Simulation summary

1. graphite cut parallel to the (0001) plane, one impact of a neutral 5 eV Ar atom, incident angle 45° (0° = normal), undeflected path 1.47 Å from one C and 0.92 Å from a second, both in the top layer, sample at 0 K, depths referenced to the topmost host atom, negative outward: r2SCAN molecular dynamics (remark: the total energy wasn't well conserved; one trajectory, not a mean) gain in potential energy (at 1.3 fs) -0.03 eV, gain in potential energy (at 15.6 fs) 0.05 eV, gain in potential energy (at 28.6 fs) 0.47 eV, gain in potential energy (at 44.2 fs) 1.65 eV, gain in potential energy (at 49.4 fs) 1.86 eV, gain in potential energy (at 62.4 fs) 1.76 eV
2. adsorbate-free Pt(111), one impact of a neutral 14.3 eV Xe atom, incident angle 45° (0° = normal), undeflected path 0.94 Å from one Pt and 1.90 Å from a second, both in the top layer, sample at 0 K, depths referenced to the topmost host atom, negative outward: r2SCAN molecular dynamics (remark: one trajectory, not a mean) gain in potential energy (at 90.4 fs) 3.92 eV, gain in potential energy (at 101.5 fs) 5.11 eV, gain in potential energy (at 130.6 fs) 3.53 eV, gain in potential energy (at 170.1 fs) 3.10 eV, gain in potential energy (at 228.3 fs) 3.52 eV, gain in potential energy (at 267.2 fs) 3.13 eV
3. adsorbate-free W(100), one impact of a neutral 15 eV He atom, normal impact, aim point at in-plane distances of 1.29 and 1.64 Å from two outermost-layer W atoms, sample at 0 K, depths referenced to the topmost host atom, negative outward: r2SCAN molecular dynamics (remark: one trajectory, not a mean) gain in potential energy (at 0.5 fs) 0.05 eV, gain in potential energy (at 2.9 fs) 0.19 eV, gain in potential energy (at 5.4 fs) 0.55 eV, gain in potential energy (at 7.8 fs) 1.50 eV, gain in potential energy (at 10.5 fs) 4.79 eV, gain in potential energy (at 13.7 fs) 7.44 eV
4. bare monoclinic HfO2(-111), one impact of a neutral 35 eV Ar atom, incident along the normal, on a line that passes 0.80 Å from O 1.2 Å below the top and 1.59 Å from Hf 1.2 Å below the top, slab at 0 K, depths below the host's highest atom, negative above it: r2SCAN molecular dynamics (remark: one trajectory, not a mean) gain in potential energy (at 1 fs) -0.03 eV, gain in potential energy (at 6 fs) -0.05 eV, gain in potential energy (at 11 fs) 0.11 eV, gain in potential energy (at 16 fs) 1.39 eV, gain in potential energy (at 21.3 fs) 7.31 eV, gain in potential energy (at 29.2 fs) 16.72 eV
5. Si(111), with one CH3 on each top Si atom, recoil ejection of Si from the surface, kick along the outward normal to the Si atom, which has 4 Si-Si bonds to the surface and lies 3.09 Å below the highest atom, 1.15 nm² cell at 0 K, one trajectory after a recoil of 16.5 eV: r2SCAN molecular dynamics gain in potential energy (at 49.76 fs) 10.64 eV, gain in potential energy (at 64.76 fs) 12.01 eV, gain in potential energy (at 87.26 fs) 13.84 eV, gain in potential energy (at 211.76 fs) 11.74 eV, gain in potential energy (at 247.76 fs) 11.36 eV
6. initially bare Cu(111), after adding 9.1 Cl per nm², one impact of a neutral 50 eV Ar atom, incident along the normal, aimed at a point 0.1 Å from the middle of the widest gap between the top atoms, on a line that passes 0.09 Å from Cu 0.5 Å below the top and 1.39 Å from Cu 2.5 Å below the top, slab at 0 K, depths below the host's highest atom, negative above it: r2SCAN molecular dynamics (remark: the pseudopotentials make the closest collision's repulsion too high; one trajectory, not a mean) gain in potential energy (at 0.8 fs) -0.06 eV, gain in potential energy (at 5 fs) -0.03 eV, gain in potential energy (at 9.2 fs) 0.17 eV, gain in potential energy (at 13.4 fs) 1.18 eV, gain in potential energy (at 17.8 fs) 13.80 eV, gain in potential energy (at 20.9 fs) 32.27 eV
7. initially bare TiN(100), then modified (N replaced by O: 5.6 per nm²), recoil ejection of O from the surface, 0.71 nm² slab at 0 K, O launched at 9.549 eV along the outward normal from 0.16 Å below the top atom, 5 bonds to substrate Ti, single run: r2SCAN molecular dynamics gain in potential energy (at 49.33 fs) 7.81 eV, gain in potential energy (at 59.49 fs) 7.91 eV
8. adsorbate-free Ru(0001), one impact of a neutral 15 eV Ar atom, perpendicular incidence, nominal impact point 0.1 Å from the topmost Ru, incidence axis 0.10 Å from Ru in the top layer and 1.48 Å from Ru 2.0 Å below that layer, T_s = 0 K, depth zero at the host's topmost atom and increasing into the bulk: r2SCAN molecular dynamics (remark: one trajectory, not a mean) gain in potential energy (at 1.3 fs) -0.03 eV, gain in potential energy (at 8.9 fs) -0.04 eV, gain in potential energy (at 16.6 fs) 0.07 eV, gain in potential energy (at 24.3 fs) 1.03 eV, gain in potential energy (at 34.9 fs) 11.46 eV, gain in potential energy (at 54.8 fs) 6.07 eV
9. two-dimensional MoS2 monolayer, one impact of a neutral 75 eV Ar atom, incident perpendicular to a 0 K slab, targeted 0.1 Å from the middle of the widest opening between the top atoms, undeflected path passing 1.73 Å from one top S atom and 1.87 Å from another, depths positive below and negative above the uppermost host atom: r2SCAN molecular dynamics (remark: one trajectory, not a mean) gain in potential energy (at 354.3 fs) 13.68 eV
10. bare Mo(110), one impact of a neutral 25 eV F atom, incident along the normal, aimed at a point 0.1 Å from the highest Mo atom, on a line that passes 0.10 Å from Mo at the top and 1.47 Å from Mo 2.1 Å below the top, slab at 0 K, depths below the host's highest atom, negative above it: r2SCAN molecular dynamics (remark: one trajectory, not a mean) gain in potential energy (at 65 fs) 8.05 eV, gain in potential energy (at 275.5 fs) 5.91 eV
11. rearranged form of amorphous Si3N4 with F and NH, one impact of a neutral 25 eV Ar atom, incident along the normal, on a line that passes 0.33 Å from H 1.0 Å below the top and 0.78 Å from N 1.8 Å below the top, slab at 0 K, depths below the host's highest atom, negative above it: r2SCAN molecular dynamics (remark: the total energy wasn't well conserved; one trajectory, not a mean; a learned potential made the glass) gain in potential energy (at 311.9 fs) 6.73 eV
12. fluorinated α-Al2O3(0001), with 5.1 terminal F and 5.1 bridging F per nm², recoil ejection of F from the surface, 8.106 eV F recoil perpendicular to and away from the surface, outermost site, 1 F–Al surface bond, cell area 1.37 nm², 0 K, one run: r2SCAN molecular dynamics gain in potential energy (at 6.21 fs) 1.92 eV, gain in potential energy (at 13.74 fs) 4.01 eV, gain in potential energy (at 21.71 fs) 5.36 eV, gain in potential energy (at 34.32 fs) 6.55 eV, gain in potential energy (at 50.98 fs) 7.08 eV, gain in potential energy (at 68.98 fs) 7.17 eV